DFT results

The Shockley partial of 30° character in BN (F-43m) (Burgers vector 1/6⟨112⟩, line along ⟨110⟩, glide plane (111), core structure: shuffle set, without the glide set's core column, dipole array with cores 12 Å apart) was studied in r2SCAN (remark: not checked against measurements), where its core energy (core radius b, mean of the B and N cores) equals 1.584 eV/Å, its line energy (core, elastic and stacking fault parts, mean of the B and N cores) equals 2.429 eV/Å, its prelogarithmic elastic factor equals 0.439 eV/Å and its excess volume per unit length (mean of the B and N cores) equals 2.4 Å³/Å.

Within binary-encounter-Bethe (BEB) theory on Hartree-Fock orbitals with an ωB97M-V threshold, gaseous AgCl(C2H4) (name: chloro(ethylene)silver) (remark: not checked against measurements; Hartree-Fock's electronic state may differ from DFT's) is found to have a peak total electron-impact ionization cross section of 13.4 Å² and an electron energy at the peak of the ionization cross section of 74 eV.

A Zn atom (neighbours O at 1.91, 1.97, 1.97 and 2.02 Å; nearest metal Zn at 2.74 Å; 4.38 Å from the defect) at an O vacancy (charge +1; the missing O was bonded to 2 Ga and 1 Zn; nearest metals Ga at 1.7 Å, Ga at 1.7 Å, Zn at 2.2 Å, Zn at 2.7 Å and Zn at 3.6 Å) in amorphous Ga-Zn-O with Ga:Zn = 1:2 was studied in LAK on r2SCAN geometries (remark: a learned potential made the glass; this form is never the stable one in HSE06), where its net s spin on the atom (in its PAW sphere) equals 0.001 electrons, its net p spin on the atom (in its PAW sphere) equals 0.002 electrons and its net d spin on the atom (in its PAW sphere) equals 0.003 electrons.

*CH3CH(CH2)OH → *CH3C(CH2)OH + *H over Ir(111) was studied in rev-vdW-DF2, where its C-H distance in the transition state (breaking bond) equals 1.60 Å, its magnitude of the transition state's imaginary frequency (rigid slab) equals 491 cm-1, its net Bader charge on the adsorbate in the transition state equals 0.15 e and its zero-point correction to the forward barrier equals -0.18 eV.

Within r2SCAN+rVV10//rev-vdW-DF2, atomic Cu adsorbed on Al-terminated θ-CuAl2(001) (remark: the same calculation in rev-vdW-DF2 missed its lab check; the surface itself rearranges) is found to have a formation energy (against Cu(s)) of 0.40 eV.

Within r2SCAN+rVV10, m-ZrO2 (P21/c) (clamped to the polar phase's (011) plane at +3% biaxial strain, in its own lowest orientation) is found to have a monoclinic angle of 95.1 degrees, a volume per cation site of 33.86 Å³ and a mean in-plane stress (positive if tensile) of 0.1 GPa.

Within PBE0-D3(BJ), the gas-phase reaction ZnEt2 → ZnHEt + C2H4 (remark: not checked against measurements) is found to have an activation enthalpy at 298 K (one step) of 184.2 kJ/mol and an activation entropy at 298 K and 1 bar (one step) of -16 J/(mol K).

Within r2SCAN, an O atom (bonded to 2 In and 1 Ga; 3.09 Å from the defect) at an O vacancy holding one H (charge -1; as H on metal; the missing O was bonded to 2 In and 1 Zn; nearest metals In at 1.9 Å, In at 2.0 Å, In at 2.6 Å, Ga at 3.2 Å and Ga at 3.3 Å) in non-crystalline InGaZnO4 formed by cooling at 270 kelvin per picosecond (remark: not checked against measurements; a learned potential made the glass; metals trap two of the electrons, and in HSE06 such forms are almost never as stable as charge +1; includes a lasting rearrangement of the glass; without the cell's charged background, about 0.2 eV higher per unit of positive charge; with the core hole its sign may differ) is found to have an initial-state O 1s binding-energy shift (relative to its element's mean in the defect-free film) of -0.01 eV and an initial-state O 1s binding-energy shift (relative to the same atom without the defect) of 0.17 eV.

A Ga atom (bonded to 5 O at 1.88 to 2.12 Å) in amorphous In-Ga-O with In:Ga = 3:1 (defect-free, quenched sample 1) was studied in r2SCAN with semicore states (remark: such values missed their lab check; a learned potential made the glass), where its quadrupole coupling C_Q of ⁷¹Ga equals -19.5 MHz.

Within r2SCAN+rVV10, the reaction Si-Si + NH3 → Si-NH2 + H-Si of one molecule with one Si-Si bond in a-SiC:H with 42 at.% H (modeled as Si40C44H60) (at one 2.47 Å bond picked for a low transition state, with the attacked Si bonded to 3 C and 1 Si, and the leaving Si to 3 C and 1 Si at angles of 101°, 110° and 119° to the bond) (remark: not checked against measurements; the glass is a bond-switching model) is found to have an energy of the molecule beside the bond before it reacts (relative to the free gas and the empty glass) of 0.73 eV.

A P_O center in quartz (SiO2) (P3221) (net spin 0 μB at charge +5 and 1 μB at charge +4) was studied in DD-r2SCAN (remark: it has rearranged away from the named sites; an unsure charge correction; such values missed their lab check), where its relaxation energy (charge +5, from the geometry of charge +4) equals 1.90 eV and its relaxation energy (charge +4, from the geometry of charge +5) equals 3.28 eV.

Within r2SCAN ΔSCF, an O atom (of a hydroxyl; neighbours Zn at 2.05 Å (which has 4 O), In at 2.37 Å (5 O), In at 2.41 Å (6 O); H at 0.970 Å; 0.97 Å from the defect) at interstitial H (charge -1; as a hydroxyl; nearest metals Zn at 2.4 Å, Zn at 2.5 Å, In at 2.6 Å, In at 2.6 Å and In at 3.1 Å) in a-InGaZnO (In:Ga:Zn = 5:1:6) (remark: a learned potential made the glass; it may ionize in a larger cell; metals trap two of the electrons, and in HSE06 such forms are almost never as stable as charge +1; includes a lasting rearrangement of the glass; without the cell's charged background, about 0.2 eV higher per unit of positive charge) is found to have a core-level O 1s binding-energy shift (relative to its element's mean in the defect-free film) of 1.15 eV.